First-principles data

- MgAl2SiP4 [Pmn2_1, no. 31], temperature: 300, grain: 20, mass of: Al, mass: 89.0: Boltzmann equation in the hybrid HSE06, with Al's mass set to 89 mean LTC at 300 K and 20 nm grain size from BTE calculations with the HSE06 hybrid functional after changing one element's atomic mass 3.46 W/m·K